DFT results

We ran DFT-r2SCAN on YRuSn3 (I4mm) and found that its electronic density of states at the Fermi level N(E_F) is 0.37 per eV per atom.
When IrIn8Bi2 (P-1) is calculated with DFT-r2SCAN, the electronic density of states at the Fermi level N(E_F) is 0.36 per eV per atom.
When CaMnFeGe2 (I-4m2) is calculated with DFT-r2SCAN, the electronic density of states at the Fermi level N(E_F) is 0.24 per eV per atom.
When Zr3NiIr2Ga2Al (Amm2) is calculated with DFT-r2SCAN, the electronic density of states at the Fermi level N(E_F) is 0.42 per eV per atom.